First-principles data

| Compound | Space group | Functional | Energy of mixing from Cu2GaAlTe4 and Ag2GaAlTe4 in the I-42m structure [meV/atom] |
|---|---|---|---|
| CuAgGaAlTe4 | C2 | GGA-PBEsol | 1.166 |